Simulation summary

Task: estimate the r2SCAN+rVV10 result for a freestanding (001)-oriented ZrO2 thin film 12 cation layers thick, cut from the ferroelectric orthorhombic Pca2_1 phase (polar along c, each face carrying 2 H2O per 27 Å² cell, with 1 H⁺ fewer on the positive face and 1 more on the negative face) (remark: not checked against measurements).
Answer: spacing between cation layers 1 and 2 (counted from the polarization's positive face) 2.537 Å, spacing between cation layers 2 and 3 (counted from the polarization's positive face) 2.529 Å, spacing between cation layers 3 and 4 (counted from the polarization's positive face) 2.539 Å, spacing between cation layers 4 and 5 (counted from the polarization's positive face) 2.538 Å, spacing between cation layers 5 and 6 (counted from the polarization's positive face) 2.539 Å and spacing between cation layers 6 and 7 (counted from the polarization's positive face) 2.540 Å

Task: estimate the r2SCAN+rVV10 result for a freestanding Hf0.5Zr0.5O2 membrane with (010) faces and 6 cation layers, derived from the antipolar orthorhombic Pbca polymorph (indexed with a = 10.0 Å, b = 5.2 Å, c = 5.1 Å, alternating Hf/Zr layers, no adsorbates) (remark: not checked against measurements).
Answer: spacing between cation layers 1 and 2 (counted from the face with the higher vacuum level) 2.516 Å, spacing between cation layers 2 and 3 (counted from the face with the higher vacuum level) 2.632 Å, spacing between cation layers 3 and 4 (counted from the face with the higher vacuum level) 2.618 Å, spacing between cation layers 4 and 5 (counted from the face with the higher vacuum level) 2.639 Å and spacing between cation layers 5 and 6 (counted from the face with the higher vacuum level) 2.553 Å

Task: estimate the r2SCAN+rVV10 result for an M-phase (P21/c) HfO2 (100) film with 6 layers of metal ions and vacuum on both sides (4 H2O adsorbed on each surface per 27 Å² cell) (remark: not checked against measurements).
Answer: spacing between cation layers 1 and 2 (counted from the surface, mean of both faces) 2.243 Å, spacing between cation layers 2 and 3 (counted from the surface, mean of both faces) 2.781 Å and spacing between cation layers 3 and 4 (counted from the surface, mean of both faces) 2.241 Å